DFT results

Formula	System	Theory	Remark	N 1s core-electron binding energy (CEBE) from EF on a scale anchored to one measured line [eV]
Ru(0001) surface with a 1/4 ML p(2×2) oxygen adlayer in hcp hollow sites	N atom (in C6H18HfN3; bonded to 2 C and Hf, and to Ru of the surface) of the adsorbed product of the step Hf(NMe2)4 → Hf(NMe2)3* + NMe2*, 0.99 nm⁻² coverage	r²SCAN ΔSCF on r²SCAN+rVV10 geometries	its lab check passed, but had no case like this; the product may have lower forms	398.19